Calculated properties

Crystal, Space group, System, Method, Remark, Calculated band gap [eV]
AlSe, Fm-3m, -, HSE06 hybrid DFT, -, 0.0
Ca₂PdPt intermetallic, Fm3̄m, -, HSE06 hybrid DFT, -, 0.0
cubic antiperovskite Ca₃SnO, -, -, optPBE-vdW, -, 0.0
zirconium titanium vanadium oxide (Zr₂Ti₃VO₂), Imm2, "uniaxial ε_[010] = -3.6%, ε⊥ = 0", WC, -, 0.0
Cs₂MoOI₅, I4mm, -, TASK, not the ground state, 1.4
TlSbF6, C2/m, "+1% biaxial strain in the (001) plane, other dimensions held", HSE06 hybrid DFT, -, 5.4
AgCuZnSiSe₄, I4̄, -, HSE06 hybrid DFT, -, 1.4
GeSb₂Se₄, R3̄m, at p = 1 GPa, HISS+SOC, -, 0.3